Calculated properties

amorphous multicomponent oxide with In, Ga and Zn cations in a mole ratio of 1:1:2, O atom (bonded to 3 In; 3.12 Å from the defect) at an O vacancy (charge 0; the missing O was bonded to 2 In and 1 Ga; nearest metals Ga at 1.5 Å, In at 1.7 Å, In at 2.2 Å, Ga at 3.3 Å and Ga at 3.5 Å) / r²SCAN (remark: such values missed their lab check; a learned potential made the glass) / C_Q (e²qQ/h) of ¹⁷O: 4.76 MHz / asymmetry parameter of the nuclear quadrupole interaction: 0.40
monoclinic ZrO2 in P21/c, Ge on Zr's site next to Sr on Zr's site, charge -1, spin 1/2, about C1 symmetry, nucleus: O with 3 Zr at 2.05 to 2.18 Å, 2.72 Å from the atom with the most spin / HSE (remark: this charge is never the stable one) / ¹⁷O principal hyperfine coupling constant (smallest in magnitude): 0.01 MHz / ¹⁷O A-tensor eigenvalue of intermediate magnitude: -0.05 MHz / principal component of A(¹⁷O) with the largest absolute value: -7.62 MHz / core-polarisation term of the isotropic ¹⁷O HFCC: 1.93 MHz
silicon-I, interstitial Re (Re_i), charge 0, spin 1/2, about D2 symmetry, nucleus: Si with 4 Si at 2.35 to 2.36 Å, 4.5 Å from the atom with the most spin, mean of 4 alike, the lower in axial coupling's size of 2 such / HSE (remark: the isotropic part lacks core polarization) / smallest-magnitude principal value of the ²⁹Si hyperfine tensor: -11.1 MHz / ²⁹Si principal hyperfine coupling constant (intermediate in magnitude): -11.8 MHz / largest-magnitude principal value of the ²⁹Si hyperfine tensor: -12.9 MHz
vanadium aluminum carbide in No. 194, Ga-for-C substitution (Ga_C) / r²SCAN / μ(Ga): 0 μ_B / relaxation volume ΔV_rel: 15.2 Å^3 / d_min(Ga-V): 2.25 Å / d_min(Ga-C): 2.91 Å
Ru in place of one Si atom 5.4 Å below the Si-terminated C49-TiSi2(021) surface, axes a < c < b / RPBE on rescaled rev-vdW-DF2 geometries (remark: the same calculation in rev-vdW-DF2 missed its lab check on pure metals; the real surface would probably be partly covered by its own adatoms) / E_sub (Ru replacing Si, solid Ru and Si as references): 1.10 eV
the gas-phase dissociative electron attachment e⁻ + WHEt5 → WHEt4⁻ (rearranged) + C2H5 / B2GP-PLYP-D3(BJ)//ωB97X-D3(BJ) (remark: not checked against measurements; a ground state's spin is unsure) / 0 K thermochemical threshold energy: 1.03 eV
zirconium disilicide in No. 63, Y diffusion by exchange with a vacancy, on Zr's site, paired with a Zr vacancy, axes c < a < b, rich limits from the pure elements or spontaneous vacancy formation, competing phases ignored / RPBE on r²SCAN geometries (remark: the same calculation in r2SCAN missed its lab check; diffusion in real samples may be far faster) / diffusion activation energy at the equilibrium vacancy concentration under Zr-rich conditions: 7.83 eV / diffusion activation energy at the equilibrium vacancy concentration under Si-rich conditions: 6.17 eV
amorphous multicomponent oxide with In, Ga and Zn cations in a mole ratio of 1:2:1, O atom (bonded to 2 In and 1 Zn at 1.89 to 2.15 Å), defect-free, melt-quenched sample 6 / HSE06 on r²SCAN geometries (remark: such values missed their lab check; a learned potential made the glass) / C_Q (e²qQ/h) of ¹⁷O: 5.98 MHz
hafnium silicate in No. 141, complex formed by an Y-for-Hf substitution and an O vacancy defect (Y_Hf–Vac_O), lowest-energy structure taken separately for each charge / r²SCAN (remark: the pair may not be bound; not checked against measurements) / (2−/−) CTL above the VBM: 5.99 eV / pressure dependence of the (-1/-2) level above EV, d(ET − EV)/dP: 14 meV/GPa / pressure coefficient of the energy separation from the (-1/-2) level up to the CBM: 11 meV/GPa
amorphous InGaZnO4 with 6.9 OH groups/nm², surface O atom (bonded to Ga, and to Ti of the adsorbate; 0.3 Å below the adsorbate-free surface's top heavy atom; one of 2 alike) beside the adsorbed product of the step O-H* + O-Ti(OiPr)3* → (O)2Ti(OiPr)2* + iPrOH (earlier: Ti(OiPr)4 binds at O-H and loses OiPr as iPrOH), adsorbate coverage of 0.86 per nm² / PBEsol ΔSCF on r²SCAN+rVV10 geometries (remark: its lab check passed, but had no case like this; one small patch, and a learned potential made the glass; the surface is metastable, as it has a lower form; the product may have lower forms) / O 1s binding energy (referenced to the vacuum level of the adsorbate-free surface, calibrated to one measured line): 535.11 eV / O 1s CLS relative to the substrate component: 0.47 eV
(Zn, Ge) co-doped layered hexagonal AlN with 4.17% Zn and 4.17% Ge on the cation sites, layers held flat, zero stress, one Al44Zn2Ge2N48 special quasirandom structure (SQS) / r²SCAN+rVV10 (remark: not checked against measurements) / energy difference from the wurtzite phase, E − E_wurtzite: 252.6 meV per formula unit
the reaction Rh(MeCp)(chd)* + O* → Rh(cyclo[C(CH2)CHCHCHCH])(chd)* + OH* on Rh(211) precovered with 7.9 O per nm², 1.78 nm² cell, chd: 1,3-cyclohexadiene / RPBE//rev-vdW-DF2 (remark: the layer rearranges into a higher form than its reference, and a lower one may exist; an adsorbate's ring lies on the surface, and has nearly left its metal) / reaction barrier referenced to the separately adsorbed reactants: 0.91 eV
Si-for-Ti substitution in a monoclinic HfO2(010) stack with TiN(001) electrodes on both sides and 7.5 extra O per nm², in the interfacial atomic layer of the electrode at interface 1, 5 N and 1 O nearest neighbours, areal density 9.4×10¹³ cm⁻² / r²SCAN (remark: one site in one model) / d_min of the Si atom (bond to O): 1.660 Å / charge state of the Si atom by Bader charge partitioning: 3.16 e
gas-phase protolysis Pt(CH3)2(NH2)Cp + NH3 → Pt(CH3)(NH2)2Cp + CH4 / PBE0-D3(BJ)//ωB97X-D3(BJ) (remark: the same calculation in ωB97M-V missed its lab check on activation energies) / enthalpic barrier at 298 K from infinitely separated reactants along the singlet reaction path: 155.0 kJ/mol
gaseous SiH2(iPr), name: dihydrido(isopropyl)silicon / binary-encounter-Bethe (BEB) theory on G0W0 levels//ωB97X-D3(BJ) (remark: not checked against measurements) / electron impact energy at maximum σ_ion: 66 eV
Al(CH3CH(CH2)CH3)(dmap) adsorbed on Al/Cu-terminated η2-CuAl(001) (axes b < c < a), dmap: 1-dimethylamino-2-propoxide / rev-vdW-DF2 / adsorbate net charge from Bader charge analysis: -0.54 e / ΔWF on adsorption, 1.48 nm² per adsorbate: -1.21 eV / ω_max of the adsorbate (harmonic): 3057 1/cm